DFT results

Crystal & Symmetry & Case & Theory & Remark & Result \\
\hline
H-doped In2O3 (Ia-3, 9.5×10²⁰ cm⁻³, 2.08% of O sites substituted) & - & periodic array of neutral dopants, at the undoped r2SCAN lattice, no spin-orbit coupling & DFT-r2SCAN & the same calculation in HSE06 missed its lab check & EF − EV 2.898 eV; increase in the optical gap ΔEg,opt 1.264 eV; m*_opt (electrons) 0.437 m₀; unscreened Drude plasma energy 1.74 eV \\
loss of H⁺ and H2O from the neutral complex [Hf(C2H5NO2)(OH)4(H2O)] to form [Hf(C2H4NO2)(OH)4]⁻ in water & - & ligand, in any protonation state: glycinate & LC-ωPBE-D3(BJ)/SMD//B3LYP-D4 with no outer waters and a literature proton hydration energy & the same calculation in ωB97M-V/SMD missed its lab check; the method's mean absolute error on like measurements is 4.1 log units & acid ionization constant (pK_a) at 25 °C 5.2 \\
TaN (tantalum nitride) & P-6m2 & unsupported (0001) film with a thickness of 1.88 nm, made, 13 atomic layers, both faces Ta-terminated & RPBE on rescaled r2SCAN geometries & functionals differ widely on its moments & DOS at EF 0.268 states/(eV atom) \\
cyclo[CH2CH2CH2CHCH] adsorbate on the Si-terminated PtSi(011) facet (axes b < a < c) & - & - & rev-vdW-DF2 & - & shortest interfacial C–Si bond, adsorbate C to surface Si 1.94 Å; longest carbon-carbon bond length in the adsorbate 1.59 Å \\
isolated neutral Mg–Rh diatomic system & - & lowest electronic state found, head-on collision, by centre-of-mass energy & scalar-relativistic Hartree-Fock & not checked against measurements & r_min(E = 1 eV) 2.143 Å; r_min(E = 3 eV) 1.842 Å; r_min(E = 10 eV) 1.537 Å; r_min(E = 30 eV) 1.261 Å; r_min(E = 100 eV) 0.984 Å; r_min(E = 300 eV) 0.737 Å \\
gas-phase reaction In(OEt)3 → In(OH)(OEt)2 + C2H4 & - & - & transition-state theory on PBE0-D3(BJ) & not checked against measurements & log10 k∞ (s⁻¹) at 200 °C -12.9; log10 k∞ (s⁻¹) at 300 °C -8.2; log10 k∞ (s⁻¹) at 400 °C -4.9 \\
m-hafnia & - & defect pair of an O vacancy defect and Ti on the Hf site (Vac_O–Ti_Hf), charge +1, spin 1/2, on the O site with 3 Hf at a mean 2.08 Å, about C1 symmetry, nucleus: O with 1 Ti at 2.02 Å and 3 Hf at 2.14 to 2.23 Å, 2.02 Å from the atom with the most spin & r2SCAN on HSE06 geometries & in a test radical the isotropic part was over 25% off the all-electron value & isotropic hyperfine interaction with the oxygen-17 nucleus -4.39 MHz; anisotropic ¹⁷O hyperfine coupling constant b (A∥ = a + 2b) -2.93 MHz \\
Ta2N & P-31m & Si migration by the vacancy mechanism, on Ta's site, paired with a vacancy of Ta & DFT-r2SCAN & not checked against measurements & solute–vacancy binding enthalpy at 0 K (positive when the pair is bound) 1.24 eV \\
Si-Si scission by HF(aq) (Si model cluster: SiH2(OH)-Si(SiH3)3) & - & 3 further explicit waters, etchant at 1 mol/L, associative path & LC-ωPBE-D3(BJ)/SMD//B3LYP-D4 & this method missed its lab check; in ωB97M-V/SMD it lies below a neighboring minimum, so is no barrier from that side; the vibrations don't confirm a saddle & ΔG(TS2, Si–Si cleavage) vs. separated reactants at 25 °C 68.9 kJ/mol \\
initially clean Ru(0001) after adsorption of 1.3 S atoms per nm² & - & removal of one surface atom as Ru(g), 0.76 nm² cell & rev-vdW-DF2//r2SCAN+rVV10 & not checked against measurements; an upper bound & removal energy at the easiest site found, with any ligands taken from the surface 9.04 eV \\
reaction Mo((CH3)3CN)2(N(CH3)2)* → Mo((CH3)3CN)(N(CH3)2)* + (CH3)3CN* on Si-terminated hexagonal MoSi2(10-11) & - & - & harmonic transition-state theory on rev-vdW-DF2 & this method missed its lab check on barriers & log₁₀ of the forward rate constant kf (s⁻¹) at 200 °C 5.5; log₁₀ of the forward rate constant kf (s⁻¹) at 300 °C 6.7; log₁₀ of the forward rate constant kf (s⁻¹) at 400 °C 7.6; log10 of the reverse reaction rate per site in s⁻¹ at unit coverages and 300 °C 2.8 \\
amorphous Si3N4 film surface with NH2 and NH site densities of 4.3 and 4.3 nm⁻², respectively & - & H2 adsorbed on a full inhibitor layer of HCOOH (bound by HCOOH + NH2* → CHO2* + NH3; 4.3 per nm²), 1.16 nm² cell, gas at 10 Pa & transition-state theory on rev-vdW-DF2//r2SCAN+rVV10 & r2SCAN+rVV10 missed its lab check on layers' densities and losses; one patch of a glass that a learned potential made; the slab has a lower form & base-10 logarithm of the equilibrium fractional coverage of the intact adsorbate at 250 °C, without reactions -7.8 \\
bare amorphous InGaZnO4 & - & F atom (bonded to Si, and to Zn of the surface) of intact adsorbed SiF4, coverage 0.86 per nm² & PBEsol ΔSCF on r2SCAN+rVV10 geometries & its lab check passed, but had no case like this; one small patch, and a learned potential made the glass & F 1s XPS binding energy referred to the vacuum level of the surface before adsorption and calibrated to a single measured peak 691.47 eV \\
an O vacancy near the interface of HfO2/SiO2 on Si(110) & - & 1.2 Å into the amorphous SiO2 from interface 1, the upper (110) face of Si against SiO2, total charge 0, reaction: Si-Si + H2 → Si-H + H-Si & DFT-r2SCAN & one path at one site in one model; not checked against measurements & energy barrier from the initial state to the transition state 1.33 eV; barrier height for the reverse reaction 2.58 eV; energy of reaction (final minus initial state) -1.24 eV \\
TS geometry for migration of atomic hydrogen into the NiSi(111) surface terminated by both Ni and Si & - & axes b < a < c, the most weakly bound atom of an adsorbed layer of 10.4 H atoms/nm² (8 per cell), with the others left on the surface, between its most stable site up to 2.15 Å deep and that 2.15 to 4.3 Å deep & rev-vdW-DF2 & - & lower of the two H vibrational frequencies perpendicular to the path (host atoms fixed) 703 1/cm; vibrational wavenumber of H in the frozen host (upper of two modes normal to the path) 2009 1/cm \\
wurtzite AlN with B on 16.7% of the cation sites & - & (0001) film at -2% biaxial strain, one quasi-random Al40B8N48 cell, uniform polarization reversal through the layered hexagonal structure & DFT-r2SCAN & not checked against measurements & ΔEsw (switching barrier) 431.1 meV per formula unit; total energy change on polarization reversal with the dopant configuration frozen 1.7 meV per formula unit \\
dissociation of MoO((CH3)3CN)* into Mo((CH3)3CN)* and O* on the Mo(321) surface & - & - & RPBE//rev-vdW-DF2 & - & intrinsic activation energy of the surface step, from the adsorbed reactant 0.60 eV \\
V_O–H complex near the a-Al2O3/a-InGaZn4O7 interface & - & 1.9 Å into the amorphous Al2O3 from interface 1 & HISS & one site in one model; one charge is only metastable; the passivant doesn't stay bonded at the defect; the same calculation in HSE06 missed its lab check & (+3/+1) charge transition level above the a-InGaZn4O7 VBM 3.50 eV \\
the gas-phase dissociation 1,3-C4H6 → CH2CHCCH2 + H & - & parent molecule: 1,3-butadiene & PBE0-D3(BJ)//ωB97X-D3(BJ) & not checked against measurements & bond dissociation energy at 0 K 4.03 eV \\
c-boron arsenide & - & Si on the As site (Si_As), charge -1, no free-carrier scattering, 1e20 defects/cm³ & PBEsol (partly with r2SCAN force constants) + T-matrix and Boltzmann transport & the same calculation in r2SCAN missed its lab check on dopants that give free carriers & mode-averaged phonon scattering rate at 1.5 THz due solely to defect-induced mass disorder 0.092 ns⁻¹; mode-averaged phonon scattering rate at 2 THz due solely to defect-induced mass disorder 0.29 ns⁻¹; mode-averaged phonon scattering rate at 3 THz due solely to defect-induced mass disorder 1.5 ns⁻¹; mode-averaged phonon scattering rate at 4 THz due solely to defect-induced mass disorder 6.4 ns⁻¹; mode-averaged phonon scattering rate at 6 THz due solely to defect-induced mass disorder 42 ns⁻¹; mode-averaged phonon scattering rate at 8 THz due solely to defect-induced mass disorder 47 ns⁻¹ \\
amorphous In-Ga-Zn-O (In:Ga:Zn = 1:3:6) & - & O atom (bonded to 1 In, 1 Ga and 1 Zn; 3.31 Å from the defect) at an O vacancy (charge 0; the missing O was bonded to 1 Ga and 3 Zn; nearest metals Ga at 1.6 Å, Zn at 1.6 Å, Zn at 1.9 Å, Zn at 2.5 Å and Zn at 3.3 Å) & HSE06 on r2SCAN geometries & such values missed their lab check; a learned potential made the glass & ¹⁷O NMR quadrupolar coupling parameter C_Q 5.54 MHz \\
5-layer stack of MoS2 in AbA CaC AbA BcB CbC stacking & - & sites lettered from the bottom, anions in capitals & DFT (LDA) & not checked against measurements; the LDA lacks long-range dispersion & interlayer adhesion energy per interface 12.66 meV Å⁻² \\
a-SiO2 with 4.1 OH/nm² & - & reaction O-H* + SiH2I2 → O-SiH2I* + HI (first ligand exchange), 1.45 nm² cell & ωB97M-V//r2SCAN+rVV10 & not checked against measurements; one patch of a glass that a learned potential made & energy of adsorption before reaction, with negative values for bound states -0.75 eV; energy change on going from the separated reactants to the separated products -0.47 eV; E_rxn at the most stable site found (separated products vs. separated reactants) -0.68 eV; reaction energy from separated reactants to adsorbed products, before desorption -0.66 eV; desorption energy of the gaseous product 0.19 eV \\
HCN adsorbed on the Ir (111) facet & - & - & detailed balance with unit sticking on optB88-vdW//rev-vdW-DF2 & the same calculation in rev-vdW-DF2 missed its lab check on binding energies & log₁₀ of the desorption rate coefficient in s⁻¹ at 200 °C 3.9; log₁₀ of the desorption rate coefficient in s⁻¹ at 300 °C 6.2; log₁₀ of the desorption rate coefficient in s⁻¹ at 400 °C 7.8 \\
second transition state in the aqueous cleavage of the Ge-Ge bond of Ge(GeH3)(OH)2-GeH3 (a cluster model of germanium) by NH3 & - & 3 further explicit waters, etchant at 1 mol/L, direct path with no adduct; at this point: H transfer & ωB97M-V/SMD//B3LYP-D4 & - & intrinsic atomic orbital partial charge on the central germanium atom 1.30 e; leaving-germanium IAO charge -0.11 e \\
isolated neutral Se–Hg diatomic system & - & lowest electronic state found, the interaction energy over the bare nuclei's repulsion & scalar-relativistic r2SCAN & not checked against measurements & Coulomb screening function at an internuclear distance of 0.35 Å 0.0834; Coulomb screening function at an internuclear distance of 0.4 Å 0.0657; Coulomb screening function at an internuclear distance of 0.45 Å 0.0522; Coulomb screening function at an internuclear distance of 0.5 Å 0.0413; Coulomb screening function at an internuclear distance of 0.6 Å 0.0263; Coulomb screening function at an internuclear distance of 0.7 Å 0.0176 \\
amorphous In-Ga-Zn-O (In:Ga:Zn = 1:4:1) & - & O atom (bonded to 2 In and 2 Ga; 2.33 Å from the defect) at an O vacancy (charge +2; the missing O was bonded to 1 In and 2 Ga; nearest metals Ga at 2.4 Å, In at 2.5 Å, Ga at 2.9 Å, Ga at 2.9 Å and Ga at 3.3 Å) & DFT-r2SCAN & such values missed their lab check; a learned potential made the glass & ¹⁷O NMR quadrupolar coupling parameter C_Q 2.35 MHz; EFG tensor asymmetry 0.57 \\
gaseous SeH(iPr)⁺ & - & doublet, cation of: hydrido(isopropyl)selenium & ωB97X-D3(BJ) & - & distance from the selenium centre to a ligand hydrogen atom 1.475 Å; distance from the selenium centre to a ligand carbon atom 1.955 Å; C–Se–H angle 95 degrees \\
gaseous SiI(OMe)2⁻ & - & singlet, anion of: iododimethoxosilicon & ωB97X-D3(BJ) & - & E_ZPE 2.334 eV \\
SiCl3I adsorbed on Si-terminated MnP-type RhSi(011) (axes b < a < c) & - & - & rev-vdW-DF2 & this method missed its lab check on binding energies & Gibbs free energy change on adsorption (harmonic) at 200 °C and 10 Pa 0.60 eV; Gibbs free energy change on adsorption (harmonic) at 300 °C and 10 Pa 0.85 eV; Gibbs free energy change on adsorption (harmonic) at 400 °C and 10 Pa 1.09 eV \\
Ti-for-Zr substitution in a freestanding 1T-phase ZrS2 monolayer & - & - & rev-vdW-DF2 & not checked against measurements & formation energy when neutral (from hcp Ti and hcp Zr) 0.95 eV \\
an O vacancy near the interface of amorphous Al2O3 on amorphous SiO2 & - & 0.6 Å into the amorphous Al2O3 from interface 1, total charge +2, reaction: H in the O vacancy + H on a nearby anion → the vacancy + H2 & HSE06 + transition-state theory with a kT/h prefactor & one path at one site in one model; the H2 is bound to the site; not checked against measurements & log10 kf (kf in s⁻¹, ZPE-corrected) at 125 °C 0.6; log10 kf (kf in s⁻¹, ZPE-corrected) at 400 °C 5.9 \\